Computed values

Eu3 Mg1 O8 Si2 (P2_1/c) by r2SCAN → density 5.48 g/cm³, energy above competing phases 49 meV/atom, cohesive energy 6.03 eV/atom, states at Fermi level 0.13 per eV per atom